DFT results

Hf1 S2 Se6 Sn3, 2D sheet, -1.5% in-plane biaxial strain
functional: DFT-r2SCAN
ionisation energy: 6.34 eV

ordered InSe0.5S0.5, 2D sheet, uniaxial strain of +4% in the sheet plane, transverse to the shortest primitive vector, no Poisson relaxation
functional: PBE0@PBE
ionisation energy: 6.86 eV

germanium monoselenide, 2D sheet
functional: DFT-PBEsol
ionisation energy: 4.27 eV

Hf1 S8 Sn3, 2D sheet
functional: DFT (LDA)
ionisation energy: 6.69 eV

indium monosulfide, 2D sheet, uniaxially strained in-plane by +0.8%, normal to a shortest lattice vector
functional: DFT-HSE06
ionisation energy: 6.87 eV

Cl2 I1 In2 P1, 2D sheet
functional: rev-vdW-DF2
ionisation energy: 5.45 eV

Br4 Cr4 O1 S3, 2D sheet, +1% in-plane biaxial strain
functional: HSE03
remark: doubtful: the step to a band edge, which was taken from another method's bands, may not hold here
ionisation energy: 6.89 eV

ordered SnS1.5Se0.5, 2D sheet, uniaxial ε = +6% along the shortest lattice translation
functional: DFT-PBEsol
ionisation energy: 6.58 eV

WMoS4, sheet, +4% biaxial strain in its plane
functional: optB88-vdW
ionisation energy: 5.87 eV

SnSe2, sheet, +3% biaxial strain in its plane
functional: DFT-PBEsol
ionisation energy: 6.24 eV

Bi1 Sb1 Te3, 2D sheet
functional: DFT-HSE06
ionisation energy: 5.50 eV

Sb2 Se1 Te2, 2D sheet
functional: optB88-vdW
remark: doubtful
ionisation energy: 5.81 eV

ordered In0.5Ga0.5S, 2D sheet
functional: PBE+D3(BJ)
remark: doubtful
ionisation energy: 6.69 eV

tungsten sulfoselenide, 2D sheet
functional: DFT-PBE
remark: doubtful
ionisation energy: 5.03 eV

CdGeBr6, sheet
functional: DFT (LDA)
ionisation energy: 7.00 eV

Mo1 S1 Se1, 2D sheet, uniaxial strain of +1.5% in the sheet plane, transverse to the shortest primitive vector, no Poisson relaxation
functional: HSE06@PBE
remark: doubtful
ionisation energy: 6.21 eV